CaHg2ZnS4 in P3m1 | r²SCAN (remark: without LO-TO splitting) | highest Γ-point phonon frequency: 330 1/cm
Cd₃Zn₃S₂Se₄ in P3m1, no. 156, -1.6% strain applied along the [1-100] axis | r²SCAN (remark: without LO-TO splitting) | highest Γ-point phonon frequency: 322 1/cm